First-principles data

Within r2SCAN+rVV10, a free-standing (111) film of 5 cation layers cut from cubic P-43m ZrO2 (at +3% biaxial strain, bare, held to its symmetry) (remark: not checked against measurements; keeps its phase only while its symmetry is held) is found to have a mean bond length in cation layer 1 (counted from the polarization's positive face) of 2.188 Å, a mean bond length in cation layer 2 (counted from the polarization's positive face) of 2.181 Å, a mean bond length in cation layer 3 (counted from the polarization's positive face) of 2.189 Å, a mean bond length in cation layer 4 (counted from the polarization's positive face) of 2.184 Å and a mean bond length in cation layer 5 (counted from the polarization's positive face) of 2.178 Å. an isolated TiO<sub>2</sub>(001) slab of 3 cation layers cleaved from bulk anatase (I41/amd) (pristine surface) was studied in r2SCAN+rVV10 (remark: not checked against measurements), where its mean bond length in cation layer 1 (counted from the surface, mean of both faces) equals 1.880 Å and its mean bond length in cation layer 2 (counted from the surface, mean of both faces) equals 1.944 Å. a free-standing HfO<sub>2</sub> slab (parent phase: antipolar orthorhombic Pbca, orientation: (001), cation layers: 6) (10.0 × 5.2 × 5.0 Å cell setting, +3% equibiaxial strain, adsorbate-free) was studied in r2SCAN+rVV10 (remark: not checked against measurements), where its mean bond length in cation layer 1 (counted from the surface, mean of both faces) equals 2.031 Å, its mean bond length in cation layer 2 (counted from the surface, mean of both faces) equals 2.144 Å and its mean bond length in cation layer 3 (counted from the surface, mean of both faces) equals 2.159 Å. a free-standing (11-20) film of 3 cation layers cut from hexagonal (P-3m1) La2O3 (indices based on a 3.9 × 3.9 × 6.1 Å unit cell, bare surfaces) was studied in r2SCAN+rVV10 (remark: not checked against measurements), where its mean bond length in cation layer 1 (counted from the surface, mean of both faces) equals 2.338 Å and its mean bond length in cation layer 2 (counted from the surface, mean of both faces) equals 2.476 Å. a freestanding (111)-oriented Hf<sub>0.5</sub>Zr<sub>0.5</sub>O<sub>2</sub> thin film 5 cation layers thick, cut from the ferroelectric orthorhombic Pca2_1 phase (polar axis c, Hf and Zr in alternate planes, at +3% biaxial strain, with 1 × (OH⁻ added on the positive face and H⁺ added on the negative face) per 48 Å² cell) was studied in r2SCAN+rVV10 (remark: not checked against measurements), where its mean bond length in cation layer 1 (counted from the polarization's positive face) equals 2.126 Å, its mean bond length in cation layer 2 (counted from the polarization's positive face) equals 2.146 Å, its mean bond length in cation layer 3 (counted from the polarization's positive face) equals 2.150 Å, its mean bond length in cation layer 4 (counted from the polarization's positive face) equals 2.151 Å and its mean bond length in cation layer 5 (counted from the polarization's positive face) equals 2.129 Å. a free-standing (110) film of 3 cation layers cut from zinc blende (F-43m) AlN (indices based on a 4.4 × 4.4 × 4.4 Å unit cell, bare surfaces) was studied in r2SCAN+rVV10 (remark: not checked against measurements), where its mean bond length in cation layer 1 (counted from the surface, mean of both faces) equals 1.810 Å and its mean bond length in cation layer 2 (counted from the surface, mean of both faces) equals 1.890 Å. Within r2SCAN+rVV10, a free-standing (0001) film of 10 cation layers cut from α (corundum, R-3c) Ga2O3 (indexed on a 5.0 × 5.0 × 13.4 Å cell, bare) (remark: not checked against measurements) is found to have a mean bond length in cation layer 1 (counted from the surface, mean of both faces) of 1.891 Å, a mean bond length in cation layer 2 (counted from the surface, mean of both faces) of 1.988 Å, a mean bond length in cation layer 3 (counted from the surface, mean of both faces) of 1.988 Å, a mean bond length in cation layer 4 (counted from the surface, mean of both faces) of 1.983 Å and a mean bond length in cation layer 5 (counted from the surface, mean of both faces) of 1.984 Å. Within r2SCAN+rVV10, free-standing α-Al<sub>2</sub>O<sub>3</sub> in the corundum structure (R-3c, (01-12) slab, thickness = 8 cation layers) (orientation given for a 4.8 × 4.8 × 13.0 Å bulk cell, uncapped film at its equilibrium in-plane lattice constants, areas referred to the as-cut film) (remark: not checked against measurements) is found to have a mean bond length in cation layer 1 (counted from the surface, mean of both faces) of 1.850 Å, a mean bond length in cation layer 2 (counted from the surface, mean of both faces) of 1.909 Å, a mean bond length in cation layer 3 (counted from the surface, mean of both faces) of 1.890 Å and a mean bond length in cation layer 4 (counted from the surface, mean of both faces) of 1.898 Å. a free-standing (110) film of 11 cation layers cut from zinc blende (F-43m) ZnO (indices based on a 4.5 × 4.5 × 4.5 Å unit cell, bare surfaces) was studied in r2SCAN+rVV10 (remark: not checked against measurements), where its mean bond length in cation layer 1 (counted from the surface, mean of both faces) equals 1.877 Å, its mean bond length in cation layer 2 (counted from the surface, mean of both faces) equals 1.967 Å, its mean bond length in cation layer 3 (counted from the surface, mean of both faces) equals 1.971 Å, its mean bond length in cation layer 4 (counted from the surface, mean of both faces) equals 1.968 Å, its mean bond length in cation layer 5 (counted from the surface, mean of both faces) equals 1.967 Å and its mean bond length in cation layer 6 (counted from the surface, mean of both faces) equals 1.968 Å.